Computed values

compound & symmetry & functional & result \\
\hline
KBiHf2O6 & R3 & HSE06 & elastic stiffness coefficient c33 176.7 GPa; elastic stiffness coefficient c44 75.12 GPa; polycrystalline transverse sound velocity 3.046 km/s; Debye temperature (elastic) 415.7 K \\
tetragonal Pb₂KF₅ & I4/mmm & vdW-DF3-opt2 & elastic stiffness coefficient c33 31.48 GPa; elastic stiffness coefficient c44 12.04 GPa; polycrystalline Poisson's ratio ν (Hill average) 0.249; vL (polycrystal) 2.896 km/s; polycrystalline transverse sound velocity 1.675 km/s; Debye temperature (elastic) 212.2 K \\
tetragonal In₅RuHf & P4/mmm & r²SCAN & elastic stiffness coefficient c33 143.2 GPa; elastic stiffness coefficient c44 39.15 GPa; polycrystalline Poisson's ratio ν (Hill average) 0.333; vL (polycrystal) 3.934 km/s; polycrystalline transverse sound velocity 1.969 km/s; Debye temperature (elastic) 236.5 K \\
hexagonal ordered Mo₀.₅W₀.₅C & P-6m2 & HSE06 & elastic stiffness coefficient c33 1004 GPa; elastic stiffness coefficient c44 320.3 GPa; polycrystalline Poisson's ratio ν (Hill average) 0.210; vL (polycrystal) 8.036 km/s; polycrystalline transverse sound velocity 4.868 km/s; Debye temperature (elastic) 738.5 K \\